{"compound": "gas-phase reaction MoCp2H2 → MoCp2H + H", "method": "a collision-limit estimate on r2SCAN-D4//PBE0-D3(BJ)", "remark": "not checked against measurements", "log10(k∞,max/s⁻¹) at 200 °C": -13.4, "log10(k∞,max/s⁻¹) at 300 °C": -8.1, "log10(k∞,max/s⁻¹) at 400 °C": -4.4}
{"compound": "layered hexagonal (held flat) Al0.83Sc0.17N with Gd on 8.33% of the cation sites", "system": "stress-free, one quasi-random Al36Sc8Gd4N48 cell", "method": "DFT-LDA", "remark": "the same calculation in HSE06 missed its lab check; 4f levels left out", "calculated electronic band gap (counting any defect levels) [eV]": 1.59}
{"compound": "gaseous RhCl3", "system": "name: rhodium trichloride", "method": "r2SCAN-D4//ωB97X-D3(BJ)", "remark": "a ground state's spin is unsure", "ΔE(singlet → triplet) excluding zero-point energy [eV]": -0.24, "electronic energy of the quintet relative to the singlet [eV]": -0.02}
{"compound": "a-InGaZnO4 (cooling rate 270 K/ps)", "system": "Ga atom (neighbours O at 1.82, 1.84, 1.85 and 1.87 Å; nearest metal In at 2.99 Å), pristine, quenched model 3", "method": "r2SCAN ΔSCF", "remark": "not checked against measurements; a learned potential made the glass", "XPS chemical shift ΔEb of the Ga 2p level relative to its mean in the defect-free film [eV]": -0.10}